DFT results

r2SCAN meta-GGA predicts that InGa2 (I4/mmm, #139) ([100] axis strained uniaxially by +1%) has an average volume per atom of 20.8 Å³ per atom. HSE06+D3(BJ) predicts that TaW3S4Se4 (Imm2, #44) ((010)-plane biaxial strain: -1.6%) has an average volume per atom of 17.7 Å³ per atom.